Simulation summary

We ran r²SCAN on SnMg6O8 in Fm-3m, cubic and found that its shear elastic modulus is 101 GPa and its elastic modulus is 244 GPa.
When a Sc17B36Sb(01-12) slab in R-3m, rhombohedral is calculated with r²SCAN, the E_surf is 2.28 J/m^2.
When Mg16Sn15AsO48 in R3 is calculated with r²SCANh (remark: the magnetic order is undecided), the net magnetic moment μ is 0.01 μB per atom.
We ran HSE on Ag2InGaO4 in P2/m and found that its calculated band gap is 1.69 eV.
When the (001) surface of ScRuP in Pnma is calculated with r²SCAN, the E_surf is 1.96 J/m^2.
When Cs2Si2Se5 in C2/c, monoclinic is calculated with the study of doping limits (r²SCAN+rVV10, against HSE06's band edges), the n-type dopability limit below the conduction-band minimum (CBM) is 0.85 eV.
When CuGeAsSe in Pmn21 is calculated with HSE, the calculated minimum direct energy gap is 0.34 eV and the calculated Eg^SOC is 0.31 eV.
When Ir7ZnMg8F48 in R-3, rhombohedral is calculated with HSE, the calculated band gap is 0.00 eV.
We ran r²SCAN on a MnTaSi(131) slab in P-62m, hexagonal (remark: on the MnSi side of (131), nearest to Mn) and found that its r2SCAN energy of H2 fragments coadsorbed on neighboring sites is -1.73 eV.
When ZnCu2SiTeS3 in P1, triclinic is calculated with r²SCAN+rVV10, the formation energy per atom is -0.52 eV atom⁻¹.
When an Au2TeS(100) slab in Cm, monoclinic is calculated with r²SCAN+rVV10, the E_surf is 0.30 J/m^2.
We ran BEEF-vdW, on RPBE's structures on a cubic Laves phase Mo2Zr(311) slab and found that its E_ads of CO (BEEF-vdW) is -2.69 eV.